Calculated properties

r²SCAN+rVV10 shifted to the HSE06 gap run on CuAlBr2Cl2 (C2) finished: refractive index extrapolated to infinite wavelength = 1.80, electronic dielectric constant = 3.22, n(589 nm) = 1.82, double refraction at long wavelengths = 0.019, 589 nm birefringence = 0.020, V-number = 38
r²SCAN shifted to the HSE06 gap run on TaO2 (P21/c) finished: refractive index extrapolated to infinite wavelength = 2.98, electronic dielectric constant = 8.89, n(589 nm) = 3.07, double refraction at long wavelengths = 0.372, 589 nm birefringence = 0.582, direct absorption onset at α = 1 μm⁻¹ = 1.39 eV
r²SCAN+rVV10 shifted to the HSE06 gap run on RbPuSnS3 (P21/m) finished: refractive index extrapolated to infinite wavelength = 2.38, electronic dielectric constant = 5.68, n(589 nm) = 2.62, double refraction at long wavelengths = 0.375, 589 nm birefringence = 0.559, direct absorption onset at α = 1 μm⁻¹ = 1.77 eV
r²SCAN shifted to the HSE06 gap run on La2TiN3H (Immm) finished: refractive index extrapolated to infinite wavelength = 3.23, electronic dielectric constant = 10.4, n(589 nm) = 3.72, double refraction at long wavelengths = 0.609, 589 nm birefringence = 1.278, direct absorption onset at α = 1 μm⁻¹ = 0.88 eV
r²SCAN shifted to the HSE06 gap run on Li3Er3SnS8 (R-3m) finished: refractive index extrapolated to infinite wavelength = 2.38, electronic dielectric constant = 5.65, n(589 nm) = 2.51, double refraction at long wavelengths = 0.126, 589 nm birefringence = 0.186, direct absorption onset at α = 1 μm⁻¹ = 1.81 eV
r²SCAN shifted to the HSE06 gap run on TiO(SO4)·H2O (P212121) finished: refractive index extrapolated to infinite wavelength = 1.82, electronic dielectric constant = 3.30, n(589 nm) = 1.87, double refraction at long wavelengths = 0.192, 589 nm birefringence = 0.226, V-number = 22
r²SCAN shifted to the HSE06 gap run on PaMo6S8 (R-3) finished: refractive index extrapolated to infinite wavelength = 3.72, electronic dielectric constant = 13.8, n(589 nm) = 4.64, double refraction at long wavelengths = 0.197, 589 nm birefringence = 0.425, direct absorption onset at α = 1 μm⁻¹ = 1.70 eV
r²SCAN+U shifted to the HSE06 gap run on Fr2CuCr4O14·2H2O (P-1) finished: refractive index extrapolated to infinite wavelength = 1.86, electronic dielectric constant = 3.47, n(589 nm) = 1.91, double refraction at long wavelengths = 0.096, 589 nm birefringence = 0.102, V-number = 26
r²SCAN+U shifted to the HSE06 gap run on Ag2MnFe2(PO4)3 (C2/c) finished: refractive index extrapolated to infinite wavelength = 2.15, electronic dielectric constant = 4.62, n(589 nm) = 1.75, double refraction at long wavelengths = 0.457, 589 nm birefringence = 0.323, direct absorption onset at α = 1 μm⁻¹ = 1.11 eV
r²SCAN+rVV10 shifted to the HSE06 gap run on CsCeGeSe4 (P21) finished: refractive index extrapolated to infinite wavelength = 2.21, electronic dielectric constant = 4.90, n(589 nm) = 2.31, double refraction at long wavelengths = 0.099, 589 nm birefringence = 0.127, direct absorption onset at α = 1 μm⁻¹ = 2.67 eV
r²SCAN shifted to the HSE06 gap run on PbFCl-type NdOCl finished: refractive index extrapolated to infinite wavelength = 1.99, electronic dielectric constant = 3.95, n(589 nm) = 2.02, double refraction at long wavelengths = 0.038, 589 nm birefringence = 0.040, V-number = 43
r²SCAN+rVV10 shifted to the HSE06 gap run on C9H8MnO8 (P-1) finished: refractive index extrapolated to infinite wavelength = 1.76, electronic dielectric constant = 3.10, n(589 nm) = 1.81, double refraction at long wavelengths = 0.299, 589 nm birefringence = 0.346, V-number = 22
r²SCAN+U shifted to the HSE06 gap run on CuCrF6 (R-3) finished: refractive index extrapolated to infinite wavelength = 2.44, electronic dielectric constant = 5.94, n(589 nm) = 2.37, double refraction at long wavelengths = 0.173, 589 nm birefringence = 0.208, direct absorption onset at α = 1 μm⁻¹ = 1.75 eV
r²SCAN+U shifted to the HSE06 gap run on Li6FeBr6Cl2 (I4/mmm) finished: refractive index extrapolated to infinite wavelength = 1.82, electronic dielectric constant = 3.31, n(589 nm) = 1.85, V-number = 36, direct absorption onset at α = 1 μm⁻¹ = 4.13 eV, calculated excess of the optical onset over the energy gap = 0.28 eV
r²SCAN+rVV10 shifted to the HSE06 gap run on CuTaS3 (P21/m) finished: refractive index extrapolated to infinite wavelength = 3.34, electronic dielectric constant = 11.2, n(589 nm) = 3.15, double refraction at long wavelengths = 0.739, 589 nm birefringence = 0.661, direct absorption onset at α = 1 μm⁻¹ = 0.99 eV
r²SCAN+U shifted to the HSE06 gap run on Rb2NaMn3F12 (P-1) finished: refractive index extrapolated to infinite wavelength = 1.52, electronic dielectric constant = 2.30, n(589 nm) = 1.54, double refraction at long wavelengths = 0.036, 589 nm birefringence = 0.028, V-number = 25